Q: What does transition-state theory on optB88-vdW//r2SCAN+rVV10 give for the reaction WCl5 → WCl* + Cl* + Cl* + Cl* + Cl* on bare Mo(110) (1.12 nm² cell, gas at 10 Pa) (remark: r2SCAN+rVV10 missed its lab check on sticking probabilities; an upper limit; no saddle was found)?
A: The log10 of the fraction of impinging molecules that react at 250 °C is 0.0.